Simulation summary

LaPd5 [P6/mmm], r2SCAN structure
functional: PBEsol
mean Fermi velocity: 3.66 ×10⁵ m/s

Ti₃AlC(001)/monoclinic HfO₂(001)/Ti₃AlC(001), O atom (bonded to 1 Al at 1.87 Å and 2 Hf at 2.02 to 2.21 Å; 1.7 Å into the monoclinic HfO2(001) from the electrode's outer plane) in a stack
functional: LAK ΔSCF on r2SCAN geometries
remark: atoms' shifts narrowly missed their lab check; one small model of the interface; the stack's own moments are left out; the oxide's binding energies are probably too high
core-level O 1s binding energy (from the Fermi level, calibrated to one measured line): 530.95 eV

Cu [Fm3̄m], unsupported 2.28-nm-thick nanosheet with (110) faces, made, 18 atomic layers
functional: r2SCAN
remark: this method missed its lab check on elements' work functions
work function: 4.39 eV

underdense amorphous InGaZnO₄ of density 5.53 g/cm³, H atom (neighbours In at 2.11 Å (which has 5 O); nearest O at 1.98 and 2.65 Å) at interstitial H (charge 0; as H on metal; nearest metals In at 2.1 Å, In at 2.7 Å, In at 2.8 Å, Zn at 3.0 Å and In at 3.4 Å)
functional: HSE06 on r2SCAN geometries
remark: a learned potential made the glass; this form is never the stable one in HSE06
isotropic ¹H hyperfine coupling: 970 MHz
principal ¹H hyperfine value (smallest in size): 965 MHz
principal ¹H hyperfine value (middle in size): 969 MHz
principal ¹H hyperfine value (largest in size): 975 MHz

4H-SiC(0001) slab with one OH adsorbed on every first-layer Si atom, band of the rock of CH3 bonded to Si (mixed with the Si-O stretch of OH bonded to Si; the highest in wavenumber of 3 such; 4 modes per cell) at the reacting site after the step O-H* + SiMe3(NMe2) → O-SiMe3* + HNMe2, 1.0 nm² cell
functional: PBEsol
remark: not checked against measurements; an idealized termination; the product may have lower forms
infrared intensity (per cell, field normal to the surface): 65 km/mol

loss of one Cl atom from adsorbed SiBrCl to the surface, forming SiBr* and Cl*, on Si-terminated TiSi₂ (C54) (111)
functional: harmonic transition-state theory on rev-vdW-DF2
remark: this method missed its lab check on barriers; the saddle has no imaginary mode on a rigid slab; the surface itself rearranges
log10 of the forward rate constant in s⁻¹ (200 °C): 7.2
log10 of the forward rate constant in s⁻¹ (300 °C): 8.1
log10 of the forward rate constant in s⁻¹ (400 °C): 8.7
log10 of the backward rate constant in s⁻¹ (300 °C, per site at unit coverages): 9.0

mono-H-terminated Si(111), one H per top-layer Si, etch step (*Si)3SiH + H2(g) → (*Si)2SiH2 + *SiH (H2 breaking the Si-Si back bond), 1.15 nm² cell
functional: r2SCAN+rVV10
zero-point correction to the activation barrier (from the adsorbed state): 0.01 eV
zero-point correction to the transition-state energy (relative to the separated reactants): 0.04 eV
zero-point correction to the adsorption energy before reaction: 0.03 eV
zero-point correction to the reaction energy (from the separated reactants to the product): 0.15 eV

S substituting for Mo at the tetragonal MoSi₂(110)/N-terminated TiN(111) coincidence interface, substituting on the most open Mo site, one solute atom per 0.71 nm², matched at 4:9 surface cells, rotated by 0.1°, TiN strained by 0.9% and 0.6%
functional: r2SCAN
remark: not checked against measurements; an idealized interface, with no sites tried inside the TiN
segregation energy from a substitutional site in bulk MoSi2 (negative if bound): -2.29 eV

F-substituted fluorinated rutile SnO₂(110) (2.3 O/nm² replaced, 2 F per O, starting from 4.7 terminal and 4.7 bridge-bonded F/nm²), 1.29 nm² cell
functional: HSE06//r2SCAN+rVV10
remark: a rebuilt layer, which a real surface needn't reach; sensitive to the slab's thickness
shift of the vacuum level from the unmodified surface (against the potential deep in the slab): 0.36 eV

bilayer of a-Al₂O₃ on top of a-Si₃N₄, N atom (bonded to 3 Si at 1.65 to 1.71 Å; 4.5 Å into the amorphous Si3N4 from the interface) in a stack
functional: HSE06
remark: one small model of the interface
intrinsic-atomic-orbital (IAO) charge of N (ground state): -1.17 e

amorphous In-Zn oxide (In:Zn = 1:1), H atom (of a hydroxyl; nearest O at 0.993 and 1.68 Å; its O has In at 2.15 Å (which has 6 O), In at 2.18 Å (6 O), In at 2.54 Å (6 O)) at interstitial H (charge +1; as a hydroxyl; nearest metals In at 2.6 Å, Zn at 2.6 Å, In at 2.7 Å, In at 2.9 Å and In at 3.0 Å)
functional: HSE06 on r2SCAN geometries
remark: such values missed their lab check, which had only other elements; a learned potential made the glass; includes a lasting rearrangement of the glass
quadrupole coupling C_Q of ²H: 0.208 MHz
field-gradient asymmetry η: 0.05

gas-phase reaction In(tBu)3 → In(tBu)2 + tBu
functional: a collision-limit estimate on CCSD(T)//PBE0-D3(BJ)
remark: not checked against measurements
log10 of an upper bound on the high-pressure rate constant in s⁻¹ (200 °C): -2.3
log10 of an upper bound on the high-pressure rate constant in s⁻¹ (300 °C): 1.7
log10 of an upper bound on the high-pressure rate constant in s⁻¹ (400 °C): 4.6